1. bare GeO2(110) in the rutile structure, ordered monolayer of the carboxylic acid C7H6O2 (R-COOH → RCOO* + H*, R = phenyl, H* on a surface anion): r2SCAN+rVV10 on rev-vdW-DF2 geometries (remark: not checked against measurements; sensitive to the slab's thickness; a small difference, which magnifies errors) reaction energy ΔEr per molecule inserted into the monolayer (from 2.80 to 3.74 molecules/nm², negative if downhill) -2.0 eV, reaction energy ΔEr per molecule inserted into the monolayer (from 3.74 to 4.20 molecules/nm², negative if downhill) -1.4 eV
2. gallium monophosphide, gallium vacancy next to silicon incorporated on the gallium sublattice, charge 0, spin 1, about Cs symmetry: r2SCAN on HSE06 geometries (remark: such values missed their lab check; not corrected for spin contamination) spin-spin dipolar zero-field splitting parameter D -894 MHz, unsigned ZFS E value (electron spin dipolar term only) 179 MHz
3. TMS-functionalized α-cristobalite SiO2(101) with 2.4 O-TMS and 2.4 OH per nm², C atom (in a molecule with no bond to the surface; bonded to 2 H, C and P) of intact adsorbed BuPO3H2, coverage 0.61 per nm²: r2SCAN on r2SCAN+rVV10 geometries (remark: one of several forms of this termination) Q_Bader of C (ground state) -0.58 e, C Bader charge (core-hole state, incl. hole charge) -1.42 e, Bader electrons gained by the adsorbate upon core-hole creation (overestimates the charge transfer) 0.08
4. monoclinic HfO2(001) hydroxylated to 7.6 bridging OH/nm², reaction O-H* + O-Mg(C5H5)* → (O)2Mg* + CpH (later ligand exchange; following O-H* + MgCp2 → O-Mg(C5H5)* + CpH; the grafted Mg is bonded to two O and one OH of the surface), 1.06 nm² cell: r2SCAN+rVV10 (remark: this method missed its lab check on barriers; the path ends above the lowest product, and the step's own rise may be far lower) effective barrier with desorption included (largest climb from any state to a later one along the reaction path) 2.50 eV
5. cubic nickel monoaluminide (space group No. 221), random distribution of Ru on the Ni sublattice, 11.8 per 100 lattice sites, or 24% of the Ni sites, atoms at rest, averaged over directions: LDA + Kubo-Greenwood on PBEsol geometries electrical resistivity in the T → 0 limit 47.0 μΩ·cm, specific residual resistivity of the defects ρ0/c 4.0 μΩ cm per % of sites
6. InGaZnO4 (amorphous), Ga atom (with a share of the trapped electrons; neighbours O at 1.86, 1.91 and 1.95 Å; nearest metal Ga at 2.54 Å; 1.65 Å from the defect) at an O vacancy holding one H (charge -1; as H on metal; the missing O was bonded to 1 In and 2 Ga; nearest metals Ga at 1.7 Å, Ga at 1.8 Å, In at 2.4 Å, Zn at 2.8 Å and Zn at 3.2 Å): r2SCAN (remark: such values missed their lab check; a learned potential made the glass; metals trap two of the electrons, and in HSE06 such forms are almost never as stable as charge +1) ⁷¹Ga C_Q -23.9 MHz, asymmetry parameter η of the electric field gradient tensor 0.28
7. layer of atomic O on the N-terminated ε-TaN(10-11) surface, 9.5 O atoms/nm²: RPBE on rescaled rev-vdW-DF2 geometries (remark: the same calculation in rev-vdW-DF2 missed its lab check on pure metals; the layer reconstructs the surface, and other reconstructions may be lower; metastable, as a structure with a displaced host atom lies lower) reaction energy per O atom for H2O(g) → O* + H2(g), negative if exothermic -1.03 eV
8. elemental silicon, interstitial oxygen next to a tellurium substitutional, net spin 1 μB at charge +1 and 0 μB at charge 0: r2SCAN (remark: depends on the cell's size) offset ΔQ of the potential energy curve minima for charge states +1 and 0 0.42 amu^½ Å, largest atomic displacement between the +1 and 0 charge states 0.04 Å
9. bare Mo(211) following nitrogen adsorption, 1.0 × 10¹⁴ cm⁻² N added, removal of one surface atom as Mo(g), 0.97 nm² cell: rev-vdW-DF2//r2SCAN+rVV10 (remark: not checked against measurements; an upper bound; its electronic state is in doubt; r2SCAN+rVV10's magnetism here may be an artefact) removal energy at the easiest site found, with any ligands taken from the surface 7.93 eV
10. amorphous phase of ZrO2, reaction Zr-O + HBr → Zr-Br + H-O of one molecule with one Zr-O bond, at one 2.01 Å bond picked for a low product, with the attacked Zr bonded to 7 O, and the leaving O to 2 Zr at an angle of 146° to the bond: r2SCAN+rVV10 (remark: this method missed its lab check on reaction energies; a learned potential made the glass; other bonds change too; the search is unsure in glasses with a metal; the molecule falls apart with no barrier; the attacked bond doesn't fully break) ΔrE relative to the infinitely separated molecule and glass, negative if exoergic -0.49 eV
11. tetragonal AlInP2 (space group No. 115), interstitial chlorine: HSE06 d_min(Cl–P), q = +1 2.17 Å, d_min(Cl–Al), q = 0 2.14 Å, d_min(Cl–Al), q = -1 2.33 Å
12. reaction Co(iPr-amd)2* → Co(iPr-amd)* + iPr-amd* on Si-terminated CoSi2(111) precovered with 4.0 I per nm², 1.49 nm² cell, iPr-amd: N,N'-diisopropylacetamidinate: harmonic transition-state theory on optB88-vdW//rev-vdW-DF2 (remark: the same calculation in rev-vdW-DF2 missed its lab check on clean surfaces' barriers; a lower path may have been missed; may be too fast, as any rise to the separated fragments isn't counted) log10 kf(200 °C) in s⁻¹ -6.6, log10 kf(300 °C) in s⁻¹ -3.6, log10 kf(400 °C) in s⁻¹ -1.5
13. N adatom on the mixed Al/Ir-terminated IrAl(110) surface, the most weakly bound atom of an adsorbed layer of 5.9 N atoms/nm² (3 per cell), with the others left on the surface, most stable site: rev-vdW-DF2 (remark: the layer reconstructs the surface, and other reconstructions may be lower; metastable, as a structure with two adatoms bonded lies lower) height of the nitrogen atom over the uppermost atoms of the pristine surface 1.09 Å, N–Al nearest-neighbour distance 1.94 Å, N–Ir nearest-neighbour distance 2.16 Å, r(N···N) to the closest other N in the layer 3.14 Å, atoms-in-molecules (AIM) charge of nitrogen -1.50 e
14. tungsten diffusion along the CSL heterointerface of Rh(111) and Ta-terminated TaN(0001) in the WC structure, matched at 16:13 surface cells, rotated by 13.9°, TaN strained by 1.5% and 1.5%: PBEsol (remark: the same calculation in r2SCAN missed its lab check; an idealized interface; metastable, as the host can rebuild around the defect) energy of the segregated solute minus that at its most stable site in bulk Rh 0.17 eV
15. TaP (space group I41md), free-standing 1.14 nm thick (001) film, 8 atomic layers, unlike faces with the top one Ta-terminated, with 9 Cl atoms/nm² adsorbed in an ordered layer on the top face, 300 K, current along the more conductive in-plane <100> axis, by projection on atomic spheres: r2SCAN fraction of the ballistic conductance carried by the adsorbed Cl atoms 3.0 %, G_layer/G_total (ballistic, layer 1 from the top, Ta) 43.1 %, G_layer/G_total (ballistic, layer 2 from the top, P) 1.2 %, G_layer/G_total (ballistic, layer 3 from the top, Ta) 16.0 %, G_layer/G_total (ballistic, layer 4 from the top, P) 1.7 %, G_layer/G_total (ballistic, layer 5 from the top, Ta) 12.2 %
16. amorphous In-Ga-Zn oxide (In:Ga:Zn = 1:4:1), O atom (bonded to 3 Ga and 1 Zn; to 1 In and 2 Ga without the defect; 2.60 Å from the defect) at interstitial H (charge -1; as H on metal; nearest metals In at 1.8 Å, Ga at 2.2 Å, Ga at 2.5 Å, Ga at 2.7 Å and In at 2.8 Å): r2SCAN (remark: not checked against measurements; a learned potential made the glass; usually not the lowest form at this charge; includes a lasting rearrangement of the glass; without the cell's charged background, about 0.2 eV higher per unit of positive charge; with the core hole its sign may differ) O 1s XPS binding energy shift (initial-state approximation) referenced to the mean of all O sites in the defect-free film -0.48 eV, initial-state contribution to the O 1s binding energy shift, referenced to the same atom with no defect present 0.01 eV
17. gaseous Ni(PH3), name: (phosphine)nickel: B2GP-PLYP-D3(BJ)//ωB97X-D3(BJ) (remark: not checked against measurements; the double hybrid and the other functionals disagree) adiabatic electron affinity (optimised anion fragmented but still loosely held together) -0.84 eV
18. hydroxylated α-Al2O3(0001), with 15.3 bridging OH per nm², band of the antisymmetric Si-C stretch of CH3 bonded to Si (mixed with the Al-O stretch of OH bonded to two Al; rock of CH3 bonded to Si; 2 modes per cell) at the reacting site before the step O-SiMe3* + ZnEt2 → O-ZnEt* + SiMe3Et (earlier: SiMe3(NMe2) binds at O-H and loses NMe2 as HNMe2), 1.4 nm² cell: rev-vdW-DF2 (remark: not checked against measurements) infrared intensity I⊥ (per cell, field perpendicular to the surface plane) 3.9 km/mol
19. magnesium monoxide, sodium incorporated on the magnesium sublattice next to gallium incorporated on the magnesium sublattice, charge -1, spin 1/2, about C2v symmetry, nucleus: O with 5 Mg at 2.03 to 2.10 Å and 1 Ga at 2.29 Å, 2.29 Å from the atom with the most spin, mean of 2 alike: r2SCAN on HSE06 geometries (remark: this charge is never the stable one) ¹⁷O nuclear quadrupole coupling e²Qq/h -0.64 MHz, atomic spin population (Voronoi partitioning) 0.077 electrons
20. Si3N4/Si(001) interface, Si atom (bonded to 1 N at 1.78 Å and 3 Si at 2.36 to 2.55 Å; 2.5 Å from the defect's centre; 1.5 Å into the Si from the interface) at a Si vacancy (charge -1; spin moment 1 μB; 3.8 Å into the Si from the interface) in a stack: PBEsol ΔSCF on HSE06 geometries (remark: atoms' shifts narrowly missed their lab check; one small model of the interface; the mean of any spin-split line; atoms move off their sites; the frozen core made Si's shifts 12% too large in test molecules) defect-induced shift in the Si 2p binding energy of the same atom 0.48 eV
21. Ga diffusion along the (11-21)[1-100] symmetric tilt grain boundary in hcp Ru: r2SCAN (remark: this method missed its lab check) migration energy of the substitutional gallium–ruthenium vacancy complex along [1-100] 1.46 eV, migration energy of the substitutional gallium–ruthenium vacancy complex along [11-2-6] 1.48 eV
22. 4H-carborundum, carbon self-interstitial next to boron incorporated on the silicon sublattice, in its lowest form at each charge: DD-r2SCAN (remark: not checked against measurements) minimum eigenvalue of the elastic dipole tensor P(q = +1), electron chemical potential at the VBM (positive for a defect that expands the host) -7.9 eV, elastic dipole tensor, middle principal component, q = +1, EF at VBM, positive if the defect expands the lattice -4.5 eV, largest principal value of the elastic dipole tensor in charge state +1 with the Fermi level at the VBM (positive for lattice expansion) 21.9 eV
23. conversion of H2O + Mo(O)2(OH)(NHMo(O)2(OH)) to Mo(O)2(OH)(NH2) + Mo(O)2(OH)2 in water, undissociated molecules at 1 mol/L in pure water, no explicit solvent: ωB97M-V/SMD//B3LYP-D4 (remark: checked against only a few measurements) Gibbs free energy of reaction at 25 °C -64.9 kJ mol⁻¹, Eel(products) − Eel(reactants) -55.6 kJ mol⁻¹
24. tetragonal ruthenia (space group No. 136), B_i migration: r2SCAN (remark: not checked against measurements; run without spin, though r2SCAN would give the crystal moments) diffusion barrier along [001] without ZPE correction 1.37 eV, ZPE-corrected diffusion barrier along [001] 1.32 eV